First-principles data

[PET-OMat-S (machine-learned potential)] titanium cobalt ruthenium silicide Ti2CoRuSi2 (space group R3m, rhombohedral) (remark: without LO-TO splitting): highest zone-center phonon = 328 cm-1
[rVV10] C10H6B2F4N4 (space group C2/m, monoclinic), at 4 GPa (remark: without LO-TO splitting): highest zone-center phonon = 3425 cm-1
[PET-OMat-S (machine-learned potential)] intermetallic BaLi4Bi2 (space group R-3m, rhombohedral) (remark: without LO-TO splitting): highest zone-center phonon = 338 cm-1
[DFT-PBEsol] intermetallic Zr2Pd2Sn (space group P4/mbm, tetragonal) (remark: without LO-TO splitting): highest zone-center phonon = 226 cm-1
[PET-MAD-S 1.6 (machine-learned potential)] GaAl4N2As3 (space group I-4m2) (remark: without LO-TO splitting): highest zone-center phonon = 582 cm-1
[DFT-PBEsol] Zn2SiO4-II, -3% uniaxial strain along [001], other dimensions held (remark: without LO-TO splitting): highest zone-center phonon = 940 cm-1
[PET-OMat-S (machine-learned potential)] USbAs (space group P4/nmm, tetragonal) (remark: without LO-TO splitting): highest zone-center phonon = 171 cm-1
[MACE-MPA-0 (machine-learned potential)] Zr2VAu (space group P4/mmm) (remark: without LO-TO splitting): highest zone-center phonon = 163 cm-1
[SevenNet-l3i5 (machine-learned potential)] Y3HfO (space group Pm-3m) (remark: without LO-TO splitting): highest zone-center phonon = 261 cm-1
[PET-OMat-S (machine-learned potential)] thallium cobalt fluoride TlCoF6 (space group R-3, rhombohedral) (remark: without LO-TO splitting): highest zone-center phonon = 487 cm-1
[PET-OMat-S (machine-learned potential)] iron copper silicide FeCuSi (space group P63/mmc, hexagonal) (remark: not the ground state; without LO-TO splitting): highest zone-center phonon = 362 cm-1
[DFT-PBEsol] indium gallium aluminum phosphide InGa3Al3P7 (space group R3m, rhombohedral) (remark: without LO-TO splitting): highest zone-center phonon = 467 cm-1